Calculated properties

PBEsol run on Ba2Cu4Zn5 (C2/m), point defect Pt_Cu (next to 2 Cu and 4 Zn), 25% Pt-doped finished: density of states within about 0.4 eV of the Fermi level = 0.432 states/eV per atom
HSE06 run on Mg3Ni2In2 (R-3m), point defect V_In^0, periodic cell with 28 atoms finished: density of states within about 0.4 eV of the Fermi level = 0.298 states/eV per atom